Relaxed structures from a DFT study of Ta on Si's site at the C core of the 90° Shockley partial in SiC (F-43m)

They can include metastable forms and reference structures, such as a clean host or a free molecule. Learned potentials proposed many of the starting structures, and made any amorphous part.

The defect in the dipole's cell (C288Si287Ta, charge -1), relaxed in r2SCAN:
576
Lattice="15.0888 -15.1411 0.0158 16.9147 15.1411 -0.0209 0 0 12.3218" pbc="T T T"
Si 17.457 -12.285 0.011
C 12.062 -10.405 0.009
C 8.448 -7.866 0.015
Si 15.612 -7.253 0.005
C 15.647 -5.363 0.005
C 20.926 -5.392 0.002
Si 22.703 -4.801 0.018
Si 6.6 -4.69 0.01
Si 17.435 -4.736 0.003
C 22.752 -2.923 0.017
C 6.522 -2.8 0.005
C 17.538 -2.848 0.002
Si 2.87 -2.194 0.011
Si 14.035 -2.197 0.003
C 2.611 -0.307 0.033
C 14.292 -0.314 0.004
Si 0.804 0.322 0.006
Si 6.048 0.361 0.016
C 21.715 2.146 -0.006
C 16.281 2.211 0
C 27.275 2.175 0.006
Si 18.086 2.842 0
Si 29.047 2.837 -0.008
Si 12.826 2.895 -0.001
C 18.158 4.734 0.003
C 23.561 4.697 0.025
C 12.87 4.758 0.001
Si 25.363 5.349 0.005
Si 14.631 5.377 0.001
Si 19.956 5.354 0.009
C 9.341 7.23 -0.009
C 14.637 7.253 0.001
C 19.969 7.255 0.003
Si 11.111 7.831 0.001
Si 16.4 7.888 -0.002
Si 21.757 7.892 0.007
C 11.091 9.676 0.014
C 16.362 9.775 -0.007
C 21.73 9.794 -0.004
Si 12.82 10.352 -0.007
Si 18.125 10.41 -0.008
C 18.027 12.3 -0.015
Si 24.536 -2.382 0.137
Si 10.913 0.499 0.138
Si 23.582 2.762 0.076
C 25.04 -0.579 0.478
Si 8.813 0.504 1.165
C 26.52 -0.494 1.325
C 9.409 -2.728 1.448
C 13.052 -12.93 1.548
C 14.741 -10.404 1.548
C 20.031 -10.37 1.529
Si 16.508 -9.771 1.547
C 11.144 -7.864 1.546
C 16.493 -7.886 1.545
C 21.775 -7.89 1.534
Si 18.263 -7.254 1.543
Si 23.546 -7.302 1.546
Si 12.938 -7.242 1.547
C 18.291 -5.376 1.543
C 7.551 -5.289 1.547
C 12.971 -5.344 1.547
Si 20.068 -4.764 1.546
Si 9.369 -4.655 1.508
Si 14.776 -4.727 1.546
C 20.142 -2.888 1.541
C 14.88 -2.836 1.548
Si 26.933 -2.348 1.541
Si 16.698 -2.205 1.54
Si 11.339 -2.149 1.526
C 22.154 -0.447 1.53
C 16.932 -0.319 1.527
Si 18.759 0.306 1.502
Si 30.158 0.315 1.514
C 3.26 2.228 1.533
C 13.65 2.218 1.54
C 18.97 2.198 1.533
C 8.449 2.316 1.464
Si 15.429 2.849 1.542
Si 20.814 2.8 1.538
Si 26.301 2.797 1.547
Si 4.982 2.903 1.516
Si 10.201 2.944 1.523
C 15.499 4.736 1.541
C 20.857 4.71 1.546
C 26.28 4.722 1.539
C 10.222 4.789 1.535
Si 6.698 5.398 1.505
Si 11.992 5.375 1.54
Si 17.279 5.368 1.542
C 11.992 7.232 1.547
C 17.292 7.26 1.539
C 22.671 7.261 1.549
Si 13.746 7.872 1.541
Si 19.072 7.891 1.54
C 13.711 9.749 1.539
C 19.04 9.788 1.534
Si 15.457 10.397 1.532
Si 20.819 10.434 1.534
C 15.364 12.283 1.519
Si 17.101 12.931 1.522
C 16.877 14.823 1.52
Si 14.813 -12.293 1.55
Si 11.15 -9.775 1.552
Si 7.549 -7.221 1.559
C 23.541 -5.462 1.553
Si 25.303 -4.882 1.591
C 3.822 -2.811 1.555
Si 21.924 -2.318 1.562
Si 5.607 -2.142 1.568
C 5.333 -0.256 1.613
C 11.756 -0.299 1.589
Si 3.477 0.344 1.564
Si 13.5 0.327 1.559
C 24.493 2.223 1.642
Si 22.664 5.336 1.564
C 25.282 -3.086 1.651
Ta 24.048 0.145 2.133
C 9.091 -0.276 2.893
Si 8.6 -2.101 3.021
C 29.257 -0.331 3.014
Si 27.368 0.278 2.978
Si 7.579 2.946 3.013
C 7.581 4.798 3.04
Si 14.451 12.919 3.049
C 15.715 -12.925 3.089
Si 17.464 -12.285 3.092
C 12.058 -10.412 3.089
C 17.397 -10.402 3.086
Si 13.839 -9.778 3.088
Si 19.152 -9.76 3.08
C 8.448 -7.866 3.097
C 13.828 -7.883 3.086
C 19.135 -7.889 3.081
Si 15.611 -7.255 3.085
Si 20.901 -7.272 3.078
Si 10.243 -7.219 3.083
C 15.646 -5.367 3.084
C 20.911 -5.416 3.083
C 10.259 -5.293 3.071
Si 22.684 -4.83 3.088
Si 12.084 -4.699 3.086
Si 17.433 -4.738 3.083
Si 6.652 -4.632 3.093
C 22.693 -3.005 3.093
C 17.531 -2.852 3.082
C 27.84 -2.9 3.09
C 12.165 -2.802 3.096
C 6.644 -2.665 3.091
Si 2.862 -2.196 3.087
Si 14.025 -2.191 3.09
Si 19.324 -2.235 3.079
C 2.619 -0.306 3.087
C 14.294 -0.309 3.111
C 19.526 -0.343 3.06
Si 0.817 0.324 3.07
Si 10.865 0.346 3.091
Si 16.103 0.322 3.086
Si 21.316 0.26 3.072
C 11.017 2.235 3.059
C 16.29 2.21 3.079
C 21.685 2.155 3.094
C 27.25 2.182 3.066
C 5.822 2.35 3.067
Si 18.095 2.838 3.075
Si 29.035 2.827 3.063
Si 12.793 2.852 3.075
C 12.85 4.73 3.08
C 18.165 4.734 3.079
C 23.559 4.711 3.132
Si 9.345 5.396 3.07
Si 14.621 5.362 3.08
Si 19.964 5.356 3.084
Si 25.369 5.351 3.086
C 9.34 7.244 3.077
C 14.63 7.243 3.08
C 19.98 7.265 3.079
Si 11.11 7.838 3.093
Si 16.396 7.883 3.078
Si 21.773 7.91 3.085
C 11.094 9.681 3.113
C 16.358 9.771 3.072
C 21.762 9.834 3.075
Si 12.818 10.359 3.084
Si 18.121 10.407 3.071
C 18.022 12.297 3.062
Si 24.401 -2.269 3.193
Si 6.012 0.501 3.215
Si 23.567 2.794 3.167
C 23.648 -0.578 4.129
Si 8.105 0.51 4.25
C 22.154 -0.474 4.539
C 8.439 2.319 4.548
C 13.04 -12.934 4.624
Si 14.809 -12.299 4.628
C 14.737 -10.408 4.629
C 20.032 -10.364 4.629
Si 11.153 -9.775 4.629
Si 16.506 -9.774 4.627
C 11.143 -7.866 4.623
C 16.49 -7.889 4.625
C 21.782 -7.882 4.618
Si 18.261 -7.256 4.621
Si 23.552 -7.281 4.631
Si 7.546 -7.224 4.637
Si 12.938 -7.245 4.625
C 18.286 -5.381 4.623
C 23.55 -5.43 4.638
C 7.549 -5.293 4.633
C 12.972 -5.35 4.622
Si 20.062 -4.77 4.621
Si 9.365 -4.658 4.623
Si 14.776 -4.73 4.623
C 20.128 -2.903 4.625
C 3.805 -2.829 4.622
C 14.883 -2.842 4.624
C 9.402 -2.731 4.619
Si 21.905 -2.326 4.62
Si 26.95 -2.272 4.619
Si 16.696 -2.208 4.622
Si 5.572 -2.143 4.628
C 26.697 -0.376 4.562
C 16.929 -0.322 4.623
Si 3.416 0.336 4.645
Si 13.437 0.338 4.647
Si 18.731 0.311 4.612
Si 30.144 0.313 4.57
C 3.254 2.229 4.621
C 13.639 2.218 4.62
C 18.957 2.201 4.618
Si 15.428 2.845 4.617
Si 20.79 2.815 4.626
Si 26.341 2.815 4.641
Si 4.979 2.91 4.619
Si 10.196 2.899 4.597
C 15.497 4.733 4.619
C 20.847 4.721 4.629
C 26.285 4.722 4.623
C 10.218 4.763 4.606
Si 6.702 5.401 4.591
Si 11.987 5.367 4.622
Si 17.279 5.364 4.619
C 11.99 7.228 4.631
C 17.292 7.255 4.617
C 22.666 7.269 4.631
Si 13.747 7.867 4.621
Si 19.071 7.887 4.619
C 13.715 9.742 4.618
C 19.036 9.781 4.611
Si 15.458 10.397 4.61
Si 20.813 10.424 4.613
C 15.365 12.288 4.596
Si 17.104 12.933 4.599
C 16.884 14.826 4.583
Si 25.303 -4.814 4.656
C 25.285 -2.971 4.698
Si 11.295 -2.153 4.651
C 5.16 -0.281 4.681
C 11.575 -0.27 4.694
C 24.563 2.154 4.748
Si 22.652 5.352 4.652
Si 24.952 0.246 5.068
C 7.823 -0.283 5.96
Si 8.318 -2.135 6.093
C 19.578 -0.341 6.136
C 29.357 -0.336 6.124
Si 21.422 0.26 6.106
Si 27.56 0.264 6.09
C 5.874 2.256 6.144
Si 7.589 2.934 6.1
C 7.581 4.788 6.125
Si 9.347 5.386 6.144
C 18.028 12.3 6.143
Si 14.466 12.909 6.138
C 15.71 -12.925 6.17
Si 17.458 -12.284 6.172
C 12.056 -10.411 6.172
C 17.397 -10.398 6.168
Si 13.838 -9.777 6.17
Si 19.15 -9.742 6.161
C 8.443 -7.875 6.178
C 13.825 -7.882 6.167
C 19.14 -7.871 6.162
Si 15.61 -7.255 6.166
Si 20.911 -7.254 6.158
Si 10.242 -7.236 6.164
C 15.644 -5.365 6.166
C 20.931 -5.383 6.164
C 10.272 -5.324 6.151
Si 22.707 -4.781 6.176
Si 6.599 -4.69 6.172
Si 12.09 -4.714 6.162
Si 17.432 -4.737 6.163
C 22.756 -2.9 6.183
C 27.845 -2.913 6.16
C 6.522 -2.8 6.166
C 12.193 -2.823 6.161
C 17.53 -2.85 6.164
Si 2.871 -2.194 6.17
Si 14.032 -2.199 6.164
Si 19.328 -2.226 6.158
C 2.613 -0.307 6.192
C 14.29 -0.316 6.165
Si 0.807 0.323 6.163
Si 16.089 0.32 6.156
Si 6.048 0.362 6.177
C 16.282 2.209 6.159
C 21.678 2.162 6.158
C 27.268 2.162 6.17
C 11.074 2.343 6.152
Si 18.086 2.84 6.158
Si 23.534 2.76 6.232
Si 29.042 2.832 6.156
Si 12.828 2.895 6.159
C 18.158 4.733 6.162
C 23.548 4.689 6.191
C 12.872 4.759 6.162
Si 25.352 5.335 6.165
Si 14.633 5.376 6.16
Si 19.955 5.355 6.168
C 9.343 7.239 6.152
C 14.639 7.253 6.161
C 19.969 7.255 6.163
Si 11.106 7.854 6.169
Si 16.402 7.888 6.157
Si 21.756 7.893 6.168
C 11.082 9.715 6.188
C 16.363 9.775 6.152
C 21.73 9.795 6.157
Si 12.824 10.358 6.155
Si 18.125 10.41 6.151
Si 24.522 -2.293 6.277
Si 10.914 0.499 6.298
C 25.101 -0.484 6.846
Si 8.813 0.505 7.325
C 26.612 -0.489 7.507
C 9.408 -2.73 7.609
C 8.45 2.317 7.625
C 13.054 -12.932 7.707
Si 14.814 -12.294 7.711
C 14.74 -10.405 7.709
C 20.033 -10.368 7.69
Si 11.131 -9.801 7.713
Si 16.508 -9.771 7.707
C 11.131 -7.883 7.708
C 16.493 -7.885 7.705
C 21.779 -7.885 7.695
Si 12.931 -7.252 7.708
Si 18.264 -7.251 7.703
Si 23.55 -7.294 7.705
Si 7.545 -7.226 7.72
C 12.966 -5.351 7.708
C 18.293 -5.371 7.703
C 23.544 -5.449 7.712
C 7.549 -5.292 7.708
Si 20.071 -4.755 7.703
Si 9.367 -4.658 7.669
Si 14.772 -4.73 7.707
C 20.147 -2.872 7.701
C 3.821 -2.81 7.715
C 14.875 -2.838 7.71
Si 21.925 -2.276 7.71
Si 26.964 -2.334 7.711
Si 11.338 -2.151 7.687
Si 16.692 -2.206 7.704
Si 5.607 -2.142 7.728
C 22.156 -0.382 7.669
C 16.917 -0.319 7.699
Si 3.477 0.344 7.724
Si 13.5 0.326 7.721
Si 18.734 0.308 7.68
Si 30.173 0.313 7.671
C 3.261 2.229 7.694
C 13.651 2.215 7.7
C 18.957 2.199 7.699
Si 26.266 2.73 7.715
Si 15.43 2.848 7.702
Si 20.794 2.81 7.709
Si 4.983 2.904 7.676
Si 10.202 2.945 7.683
C 15.5 4.735 7.701
C 20.846 4.715 7.711
C 26.244 4.672 7.701
C 10.223 4.791 7.695
Si 22.655 5.333 7.731
Si 6.7 5.401 7.666
Si 11.993 5.377 7.699
Si 17.28 5.367 7.702
C 11.993 7.237 7.705
C 17.293 7.259 7.7
C 22.667 7.259 7.711
Si 13.749 7.872 7.7
Si 19.072 7.891 7.701
C 13.715 9.748 7.699
C 19.04 9.789 7.695
Si 15.461 10.396 7.692
Si 20.819 10.434 7.696
C 15.37 12.282 7.68
Si 17.106 12.931 7.682
C 16.886 14.823 7.678
Si 25.293 -4.834 7.764
C 25.259 -2.992 7.84
C 5.333 -0.256 7.773
C 11.755 -0.301 7.75
C 24.377 2.116 7.821
Si 23.905 0.235 8.049
C 9.091 -0.276 9.053
Si 27.418 0.267 9.124
C 15.715 -12.926 9.25
C 12.053 -10.417 9.249
C 17.397 -10.403 9.247
Si 13.836 -9.78 9.248
Si 19.152 -9.761 9.24
C 13.825 -7.885 9.246
C 19.133 -7.891 9.242
Si 15.61 -7.256 9.245
Si 20.898 -7.276 9.238
Si 10.237 -7.227 9.245
C 15.646 -5.366 9.245
C 20.904 -5.421 9.243
C 10.257 -5.299 9.231
Si 22.672 -4.851 9.246
Si 12.081 -4.703 9.248
Si 17.434 -4.736 9.243
C 22.672 -3.026 9.245
C 17.534 -2.849 9.243
Si 2.863 -2.196 9.249
Si 19.327 -2.227 9.241
Si 8.6 -2.102 9.181
C 2.619 -0.306 9.249
C 19.541 -0.337 9.228
C 29.288 -0.334 9.174
Si 0.817 0.323 9.233
Si 21.339 0.264 9.202
C 11.017 2.234 9.218
C 16.287 2.211 9.244
C 27.249 2.169 9.225
C 5.823 2.35 9.228
Si 18.09 2.841 9.243
Si 29.033 2.823 9.221
Si 7.579 2.946 9.173
Si 12.793 2.85 9.234
C 12.851 4.728 9.237
C 18.162 4.736 9.243
C 7.582 4.798 9.2
Si 25.353 5.333 9.249
Si 9.345 5.396 9.23
Si 14.622 5.361 9.24
Si 19.96 5.359 9.25
C 9.341 7.245 9.236
C 14.631 7.242 9.239
C 19.978 7.267 9.243
Si 11.111 7.839 9.249
Si 16.397 7.882 9.239
Si 21.772 7.91 9.247
C 16.36 9.771 9.233
C 21.761 9.834 9.236
Si 12.826 10.355 9.245
Si 18.122 10.408 9.233
C 18.023 12.297 9.224
Si 14.462 12.916 9.213
Si 17.464 -12.286 9.253
C 8.443 -7.877 9.257
Si 6.651 -4.633 9.254
C 27.85 -2.908 9.256
C 12.163 -2.805 9.257
C 6.644 -2.665 9.252
Si 14.023 -2.192 9.253
C 14.29 -0.31 9.277
Si 10.864 0.346 9.251
Si 16.097 0.323 9.255
C 21.66 2.157 9.269
C 23.547 4.69 9.291
C 11.095 9.687 9.266
Si 24.359 -2.361 9.399
Si 6.011 0.5 9.376
Si 23.534 2.764 9.35
C 23.837 -0.523 9.877
Si 8.104 0.509 10.41
C 22.308 -0.513 10.584
C 26.741 -0.376 10.696
Si 30.143 0.311 10.738
C 8.438 2.317 10.709
C 16.883 14.825 10.749
C 13.04 -12.935 10.783
Si 14.809 -12.299 10.788
C 14.737 -10.408 10.788
C 20.03 -10.367 10.789
Si 11.153 -9.776 10.79
Si 16.506 -9.774 10.787
C 11.143 -7.867 10.784
C 16.49 -7.888 10.786
C 21.779 -7.887 10.778
Si 18.261 -7.256 10.782
Si 23.55 -7.291 10.792
Si 7.545 -7.224 10.797
Si 12.938 -7.245 10.786
C 18.288 -5.378 10.784
C 23.545 -5.442 10.797
C 7.549 -5.294 10.793
C 12.973 -5.349 10.782
Si 20.063 -4.771 10.783
Si 25.306 -4.848 10.82
Si 9.365 -4.658 10.783
Si 14.778 -4.729 10.785
C 20.135 -2.898 10.783
C 3.804 -2.829 10.784
C 14.885 -2.841 10.786
C 9.401 -2.731 10.78
Si 21.911 -2.342 10.774
Si 26.95 -2.275 10.781
Si 11.294 -2.153 10.812
Si 16.7 -2.206 10.785
Si 5.572 -2.143 10.789
C 5.159 -0.282 10.843
C 16.938 -0.32 10.788
Si 3.414 0.335 10.808
Si 13.434 0.339 10.81
Si 18.746 0.312 10.776
C 3.253 2.228 10.783
C 13.637 2.219 10.781
C 18.955 2.203 10.787
Si 15.425 2.846 10.78
Si 20.788 2.813 10.798
Si 26.342 2.811 10.797
Si 4.978 2.908 10.78
Si 10.195 2.898 10.757
C 15.495 4.734 10.781
C 20.846 4.719 10.795
C 26.284 4.719 10.782
C 10.218 4.76 10.765
Si 22.653 5.348 10.813
Si 6.7 5.397 10.752
Si 11.988 5.361 10.778
Si 17.277 5.365 10.782
C 11.993 7.219 10.783
C 17.291 7.256 10.78
C 22.666 7.267 10.791
Si 13.748 7.864 10.781
Si 19.071 7.888 10.782
C 13.717 9.738 10.779
C 19.036 9.782 10.774
Si 15.459 10.396 10.772
Si 20.813 10.424 10.774
C 15.367 12.287 10.761
Si 17.105 12.932 10.762
C 25.278 -3.004 10.858
C 11.572 -0.269 10.855
C 24.565 2.144 10.892
Si 24.981 0.249 11.078
C 7.823 -0.283 12.121
Si 21.539 0.243 12.239
Si 27.533 0.274 12.25
C 15.708 -12.926 12.332
C 17.395 -10.399 12.328
Si 13.841 -9.774 12.33
Si 19.149 -9.745 12.322
C 13.828 -7.878 12.328
C 19.137 -7.874 12.323
Si 20.908 -7.26 12.32
Si 10.247 -7.23 12.325
C 10.274 -5.319 12.311
Si 12.093 -4.711 12.323
C 27.839 -2.913 12.317
C 12.195 -2.821 12.322
Si 19.341 -2.227 12.319
Si 8.318 -2.135 12.254
C 19.64 -0.343 12.274
C 29.338 -0.335 12.295
Si 16.092 0.322 12.316
C 5.873 2.254 12.304
C 11.072 2.343 12.313
Si 7.588 2.931 12.261
C 7.579 4.784 12.286
Si 9.346 5.381 12.305
Si 14.458 12.909 12.3
